First-principles data

At the r2SCAN+rVV10 level, polar orthorhombic (Pca21) HfO2 with Mg on 3.12% of the cation sites and compensating vacancies on 1.56% of the O sites ((111) film at -2% biaxial strain, one quasi-random Hf31MgO63 cell) shows a volume per cation site of 32.39 Å³, a mean polar displacement of the anions from their fluorite sites of 0.285 Å and a mean in-plane stress (positive if tensile) of -8.1 GPa.
According to RPBE ΔSCF on r2SCAN+rVV10 geometries, an F atom (bonded to 3 Mo of the surface) of adsorbed atomic F on p(2×1)-O/Mo(110) (0.5 ML, threefold hollow) (at a coverage of 0.89/nm²) (remark: not checked against measurements) has a core-level F 1s binding-energy shift (relative to F bonded to H in gaseous HF, after adding the adsorbate-free surface's work function) of -5.09 eV.
According to PBEsol ΔSCF on HSE06 geometries, a Ga atom (bonded to 1 H at 1.83 Å and 4 N at 1.98 to 2.03 Å; bonded to the added H; 6.1 Å into the Al0.25Ga0.75N from the interface at the N face (000-1) of GaN) at interstitial H (charge -1; 5.4 Å into the Al0.25Ga0.75N from the interface at the N face (000-1) of GaN) in a stack of Al₀.₂₅Ga₀.₇₅N grown pseudomorphically on GaN(0001) (remark: atoms' shifts narrowly missed their lab check; one small model of the interface; the alloy is an ordered stand-in; includes this model's interface dipole) has a core-level Ga 2p binding-energy shift (relative to the mean line inside the GaN without the defect) of -0.59 eV, an initial-state part of the Ga 2p shift (relative to the mean line inside the GaN without the defect) of -0.60 eV and a final-state (screening) part of the Ga 2p shift (relative to the mean line inside the GaN without the defect) of 0.01 eV.
At the transition-state theory on rev-vdW-DF2//r2SCAN+rVV10 level, the reaction N-H* + MoOF4 → N-MoOF3* + HF on β-Si3N4(0001) with 6.0 OH and 6.0 NH per nm² (1.50 nm² cell, gas at 10 Pa) (remark: this method missed its lab check on sticking probabilities; a lower path may exist; includes a surface proton's move; the slab has a lower form; with estimated vibrations) shows a log10 of the rate constant of the reaction from the adsorbed state in s⁻¹ (250 °C) of -9.2.
According to HSE06 on r2SCAN geometries, an H atom (neighbours Zn at 1.68 Å (which has 4 O), Ga at 2.11 Å (5 O); nearest O at 2.34 and 2.36 Å) with the most spin in its sphere at interstitial H (charge 0; as H on metal; nearest metals Zn at 1.7 Å, Ga at 2.1 Å, Ga at 2.6 Å, In at 2.9 Å and In at 3.3 Å) in melt-quenched amorphous InGaZnO₄ (quench rate 3 K/ps) (remark: a learned potential made the glass; the structure isn't a minimum in HSE06; this form is never the stable one in HSE06) has a net s spin on the atom (in its PAW sphere) of 0.236 electrons.
According to binary-encounter-Bethe (BEB) theory on Hartree-Fock orbitals with an ωB97M-V threshold, gaseous NbF (name: niobium monofluoride) (remark: not checked against measurements; Hartree-Fock's electronic state may differ from DFT's) has a total electron-impact ionization cross section at 50 eV of 6.23 Å², a total electron-impact ionization cross section at 70 eV of 6.44 Å², a total electron-impact ionization cross section at 100 eV of 6.25 Å², a total electron-impact ionization cross section at 200 eV of 5.07 Å², a total electron-impact ionization cross section at 500 eV of 3.08 Å² and a total electron-impact ionization cross section at 1000 eV of 1.90 Å².
At the LAK ΔSCF on r2SCAN geometries level, an O atom (neighbours Ga at 1.88 Å (which has 4 O), Ga at 1.91 Å (4 O), Zn at 2.13 Å (4 O), Zn at 2.28 Å (4 O); 2.75 Å from the defect) at interstitial H (charge -1; as H on metal; nearest metals Zn at 1.6 Å, Ga at 2.6 Å, Zn at 2.6 Å, Zn at 3.0 Å and Ga at 3.1 Å) in amorphous gallium-zinc oxide (1:1 Ga:Zn) (remark: not checked against measurements; a learned potential made the glass; usually not the lowest form at this charge; without the cell's charged background, about 0.2 eV higher per unit of positive charge) shows a core-level O 1s binding-energy shift (relative to its element's mean in the defect-free film) of -0.16 eV.
At the r2SCAN+rVV10 level, the reaction Al (adatom) + Ga (top layer) → Al (top layer) + Ga (adatom) (an adatom's exchange into the top layer) on clean GaN(112̄0) surface (lateral cell area of 1.14 nm²) (remark: its electronic state is in doubt) shows a zero-point correction to the activation barrier of -0.02 eV.
According to r2SCAN-D4//ωB97X-D3(BJ), the gas-phase dissociation Zr(OEt)4 → Zr(OEt)3 + OEt (remark: not checked against measurements; a structure keeps a stray imaginary mode) has a bond dissociation energy at 0 K of 4.58 eV.
At the rev-vdW-DF2//r2SCAN+rVV10 level, the reaction SiH4(g) + H* → SiH3* + H2(g) (exchange with a surface group; the molecule's H atom bonds to the surface group's H atom, and the rest of the molecule stays on the surface) at a surface N atom on H-covered GaN(000-1) (H on three top atoms in four, 1.05 nm² cell) (remark: not checked against measurements) shows an adsorption energy before reaction (negative if bound) of -0.33 eV, a reaction energy (from the separated reactants to the separated products) of -0.26 eV, a reaction energy (from the separated reactants to the adsorbed products, before desorption) of -0.36 eV and a desorption energy of the gaseous product of 0.10 eV.
According to transition-state theory on r2SCAN+rVV10, the reaction Si-CH3 + HF → Si-F + CH4 of one molecule with one Si-CH3 bond in hydrogenated amorphous SiCN with 39 atomic percent hydrogen (simulated as Si₃₆N₂₂C₂₈H₅₄) (for one 1.86 Å Si–C bond selected for low transition-state energy, attacked Si coordinated by 2 N and 2 C, leaving C by 3 H and 1 Si, at 110°, 111° and 112° to the breaking bond) (remark: not checked against measurements; the glass is a bond-switching model; no tunnelling or back reaction) has a log10 of the prefactor in s⁻¹ (including the zero-point term, 900 °C) of 12.5.
According to PBE0-D3(BJ)//ωB97X-D3(BJ), H⁻ production by DEA to gas-phase AsH(CF₃) with As(CF₃) as the neutral fragment (remark: not checked against measurements) has a thermochemical threshold energy at 0 K of 2.29 eV.
According to r2SCAN+rVV10//rev-vdW-DF2, the Ru(C₂H₅)Cl₃/Ru(0001) adsorption system (remark: the same calculation in rev-vdW-DF2 missed its lab check) has a formation energy (against Ru(s), CH4(g), HCl(g) and H2(g)) of -2.53 eV.
According to r²SCAN, W migration by the vacancy mechanism in Ti5Si3 (P63/mcm) (on Ti's site, paired with a vacancy of Ti) (remark: this method missed its lab check) has an activation energy of diffusion at a fixed vacancy concentration of 3.15 eV.
According to a collision-limit estimate on PBE0-D3(BJ), the gas-phase reaction AuMe3(vtms) → AuMe3 + SiMe3(vinyl) (vtms: vinyltrimethylsilane) (remark: not checked against measurements; at the collision or kT/h limit) has a log10 of an upper bound on the high-pressure rate constant in s⁻¹ (400 °C) of 13.1.
At the PBE0-D3(BJ) level, the gas-phase reaction SnH3(SH) → SnH2 + H2S shows a magnitude of the transition state's imaginary frequency of 1023 cm-1, a Sn-H distance in the transition state (breaking bond) of 1.787 Å, a Sn-S distance in the transition state (breaking bond) of 2.668 Å and a S-H distance in the transition state (forming bond) of 1.834 Å.
At the HSE06 on r2SCAN geometries level, an In atom (bonded to 6 O; 3.85 Å from the defect) at an O vacancy holding two H (charge 0; as two H on metals; the missing O was bonded to 4 In; nearest metals In at 2.0 Å, In at 2.1 Å, In at 2.9 Å, In at 3.2 Å and In at 3.6 Å) in amorphous In₂O₃ (remark: such values missed their lab check, which had only other elements; a learned potential made the glass; the structure isn't a minimum in HSE06; the sign means little, as η is near 1) shows a quadrupole coupling C_Q of ¹¹⁵In of -148 MHz.
According to ωB97X-D3(BJ), gaseous InMe(PH3)⁺ (doublet, cation of: methyl(phosphine)indium) has a Hirshfeld charge on the In atom of 0.62 e, a Hirshfeld charge on the methyl ligand of 0.01 e, a Hirshfeld charge on the phosphine ligand of 0.37 e, a Hirshfeld spin population on the In atom of 0.60, a Hirshfeld spin population on the methyl ligand of 0.31 and a Hirshfeld spin population on the phosphine ligand of 0.09.
According to r2SCAN+rVV10, CF2 adsorbed on fluorinated monoclinic HfO2(001), with 7.6 bridging F per nm² (coverage 0.95 per nm², intact) (remark: one of several forms of this termination; the surface is metastable, as it has a lower form; at best metastable, as a reacted form is lower in r2SCAN+rVV10) has a deformation energy of the surface of 0.68 eV, a deformation energy of the adsorbate of 0.10 eV, an interaction energy of the deformed adsorbate and surface of -2.10 eV, a nonlocal dispersion term of the adsorption energy of -0.20 eV, a zero-point energy change on adsorption of 0.10 eV and a highest harmonic wavenumber of the adsorbate of 1194 cm-1.
At the rev-vdW-DF2 level, substitutional Re on the Mo site next to S vacancy in freestanding 2H-MoS₂ monolayer (remark: not checked against measurements) shows a formation energy when neutral (from hcp Re, bcc Mo and α-S) of 3.93 eV.
At the r²SCAN level, w-ZnO:Mg with Mg at 66.7% of cation sites (film orientation (0001), biaxial strain 0%, one Mg₃₂Zn₁₆O₄₈ SQS, switching path: uniform, via layered hexagonal) (remark: the same calculation in r2SCAN+rVV10 missed its lab check; real films switch at far lower fields) shows an intrinsic coercive field from the path's steepest slope (forward) of 20.5 MV/cm and an intrinsic coercive field from the path's steepest slope (backward) of 20.5 MV/cm.
According to r²SCAN, InSb (F4̄3m) ([111] tensile deformation with full transverse and shear relaxation) has a shortest In-Sb distance (among the unstrained crystal's neighbours, at the highest stress) of 2.87 Å and a longest In-Sb distance (among the unstrained crystal's neighbours, at the highest stress) of 3.28 Å.
At the LDA level, (Mg, Ti)-codoped w-AlN with Mg on 16.7% and Ti on 16.7% of cation sites ((0001) film, +3% biaxial strain, one Al₃₂Mg₈Ti₈N₄₈ SQS, single-domain) (remark: not checked against measurements; functionals disagree widely) shows a piezoelectric constant e33 of 3.67 C/m².
At the r2SCAN+rVV10//rev-vdW-DF2 level, the reaction (CH3)2NNH2* → CH3N(CH2)NH2* + H* on Mo/N-terminated β-Mo2N(001) (remark: not checked against measurements) shows a reaction energy (each species adsorbed separately) of -0.49 eV.
At the CCSD(T)//PBE0-D3(BJ) level, the gas-phase reaction SiH3(NiPr2) + HF → SiH3F + HNiPr2 (remark: not checked against measurements; the barrier from the reactants' complex may be much higher) shows an activation enthalpy at 298 K (one step, from separated reactants) of 14.2 kJ/mol.
According to scalar-relativistic MP2, the Be + V system (two neutral atoms in free space) (lowest electronic state found, head-on collision, vs. center-of-mass energy) (remark: not checked against measurements; less sure, as one determinant describes the pair poorly) has a distance of closest approach (at 10 eV) of 1.157 Å.
At the HSE06-D3(BJ)//r2SCAN+rVV10 level, the ligand transfer F* + SiCl4 → Cl* + SiFCl3, which hands Cl to a top La atom (originally bonded to 9 F) on LaF₃(0001) slab (A = 1.33 nm² per surface cell) (remark: not checked against measurements; other bonds change too) shows an adsorption energy before reaction (negative if bound) of -0.76 eV, a reaction energy (from the separated reactants to the separated products) of -0.73 eV, a reaction energy (from the separated reactants to the adsorbed products, before desorption) of -1.46 eV and a desorption energy of the gaseous product of 0.73 eV.
At the DD-PBE0 on HSE06 geometries level, the N–Ge complex (N_{O}–Ge_{Si}) in α-quartz SiO₂ (charge 0, spin 1/2, about C1 symmetry, nucleus: O with 1 Si at 1.61 Å and 1 Ge at 1.73 Å, 2.84 Å from the atom with the most spin) shows an isotropic ¹⁷O hyperfine coupling a of -8.76 MHz, an axial ¹⁷O hyperfine coupling b (A∥ = a + 2b) of -2.87 MHz, a quadrupole coupling eQVzz/h of ¹⁷O of -6.55 MHz and a net spin on the atom (in its Voronoi cell) of 0.014 electrons.
According to r²SCAN, interstitial O₂ in a-InGaZnO with In:Ga:Zn = 1:3:2 (site beside a cavity, triplet O₂ when q = 0, no metal–O bond at either end) (remark: a learned potential made the glass; not checked against measurements, and a related check on crystals missed; one site in one model) has a transition level below conduction band (0/-2) of 0.76 eV, a transition level below conduction band (0/-1) of 0.85 eV and a transition level below conduction band (-1/-2) of 0.67 eV.
At the r²SCAN level, o-ZrO₂ (Pca2₁, polar) ((011) film with ε_xx = ε_yy = -3% in the film plane, monodomain, index 1 for the long axis, index 3 for the polarization direction relative to fluorite) (remark: not checked against measurements) shows a piezoelectric constant d33,f of a clamped film (along its normal) of -0.96 pm/V.
According to RPBE, W on Ni's site in Ni (Fm-3m) has a local moment on the solute of -0.2 μB and a change in the total moment from the defect of -4.7 μB.
At the ωB97X-D3(BJ) level, the MoO₂Br···SiBr(OSiH₃)₃ product complex formed from MoO₂Br₂ and Si(OSiH₃)₃ in the gas phase (doublet; second reactant: a molecular model of an E′ centre, which is a threefold Si with an unpaired electron; surface modeled: silica) shows a Mo-Br distance (bond that the reaction breaks) of 4.76 Å, a Mo-Br Mayer bond order (bond that the reaction breaks) of 0.00, a Si-Br distance (bond that the reaction forms) of 2.17 Å and a Si-Br Mayer bond order (bond that the reaction forms) of 1.26.